{"compound": "3C-SiC", "space_group": "F-43m", "system": "B on Si's site next to a vacancy of Si, 3C polytype, charge -1, spin 1, about Cs symmetry, nucleus: Si with 4 C at 1.84 to 1.90 Å, 3.73 Å from the atom with the most spin, mean of 2 alike", "method": "DD-PBE0 on HSE06 geometries", "remark": "the ground state is unsure; may be spin-contaminated; the isotropic part lacks core polarization", "²⁹Si Fermi contact term [MHz]": 13.3, "anisotropic ²⁹Si hyperfine constant b (A∥ = a + 2b) [MHz]": 0.35}